Calculated properties

Compound; System; Theory; Remark; Distance from F to the nearest surface Zr atom [angstrom]; Maximum bond length r_max(F–Zr_surf) [angstrom]; z − z(top heavy atom of the adsorbate-free surface) [angstrom]
clean monoclinic ZrO2(-111) surface; F atom (bonded to 2 Zr of the surface) of reacted SiF4 (split into F3Si (on O and Zr) and F (on Zr)), θ = 0.75 nm⁻²; r²SCAN+rVV10; other products may be lower; 2.08; 2.65; 0.2